Calculated properties

Task: estimate the GGA-PBEsol result for PrVOSe2 (C2/m) (-1% biaxial strain in the (001) plane).
Answer: a-axis length 11.24 Å, unit cell dimension b 3.763 Å, c-axis lattice parameter 8.287 Å, mass per unit volume 6.929 g/cc, average nearest-neighbor distance 2.303 Å and minimum first-shell coordination distance d_min of V 1.952 Å